Calculated properties

[r²SCAN+rVV10] NaNb2O4Br3 (Cmm2, No. 35): theoretical VBM–CBM gap = 0.73 eV